Calculated properties

At the DFT-r2SCAN level, the fcc Rh Σ9 (221)[1-10] symmetrical tilt grain boundary containing O (interstitial solute, 1.15×10¹⁴ atoms/cm²) shows a shortest O-Rh distance of 2.04 Å, a Bader charge of the O solute of -0.88 e and an expansion normal to the boundary, relative to the clean one of 0.06 Å.